First-principles data

crystal; symmetry; functional; E_f [eV/atom]
TiMnFeAl; F-43m; MACE-MPA-0 (machine-learned potential); -0.4